LAK on r²SCAN geometries gives an O atom (bonded to 1 Ga and 2 Zn; 3.61 Å from the defect) at interstitial H (charge -1; as a hydroxyl; nearest metals Zn at 2.5 Å, In at 2.6 Å, Zn at 2.6 Å, In at 3.0 Å and Zn at 3.0 Å) in a-InGaZnO4 (low density, 4.75 g/cc) (remark: such values missed their lab check; a learned potential made the glass; it may ionize in a larger cell; metals trap two of the electrons, and in HSE06 such forms are almost never as stable as charge +1) a quadrupole coupling C_Q of ¹⁷O of 4.24 MHz.